Compound & Space group & System & Method & Remark & Total spin magnetic moment of the cell [μB] & max. atomic spin moment ms [μB] \\
\hline
tetragonal FeAgI4 & I-4, No. 82 & substitutional Se impurity at the I site, doped with 12.5% selenium & WC & not the ground state & 8.975 & 3.369 \\
SrCuW2O8 & P-1 & Ba substituting for Sr, 1 in 4 & r2SCAN meta-GGA & - & 4 & 0.682 \\